{"formula": "GaZnYCaAs2O2", "sg": "No. 160", "xc": "HSE", "remark": "or more", "electron mass in HSE06, in the heaviest direction [mₑ]": 50}
{"formula": "IrNbSi", "sg": "No. 216", "xc": "HSE", "calculated least direct gap [eV]": 1.75, "calculated band gap with spin-orbit coupling [eV]": 1.11, "density [g/cm³]": 10.15, "energy above competing phases [meV/atom]": 115}
{"formula": "ZnAs2", "sg": "No. 98", "case": "(110) face", "xc": "r²SCAN", "surface energy [J/m2]": 0.51}
{"formula": "CdBiSr2O6", "sg": "No. 14", "xc": "r²SCAN", "formation energy [eV/atom]": -1.84}
{"formula": "Os8WTaHf2Sc4", "sg": "No. 123", "xc": "r²SCAN", "density [g/cm³]": 15.47, "energy above competing phases [meV/atom]": -7, "cohesive energy [eV/atom]": 7.42, "states at Fermi level [per eV per atom]": 0.19}
{"formula": "IrBiK2O6", "sg": "No. 225", "case": "(100) face", "xc": "r²SCAN", "surface energy [J/m2]": 0.44}
{"formula": "Ta6Si2O9N2", "sg": "No. 164", "xc": "r²SCAN", "volume [Å³/atom]": 11.4}
{"formula": "BiBa2F2", "sg": "No. 139", "case": "(103) face", "xc": "r2SCAN+rVV10", "surface energy [J/m2]": 0.55}
{"formula": "Ti4GeB2N2", "sg": "No. 187", "xc": "r²SCAN", "bulk modulus [GPa]": 220}
{"formula": "Mo2SiP", "sg": "No. 187", "xc": "r²SCAN", "bulk modulus [GPa]": 218}
{"formula": "WNb4Si3", "sg": "No. 140", "xc": "r²SCAN", "root-mean-square Fermi velocity [10⁵ m/s]": 2.94, "plasma frequency along a [eV]": 2.79, "plasma frequency along b [eV]": 2.79, "plasma frequency along c [eV]": 3.44}
{"formula": "Ga3SiAsTeSe2", "sg": "No. 156", "xc": "vdW-DF3-opt2", "net magnetic moment [μB/atom]": 0.00}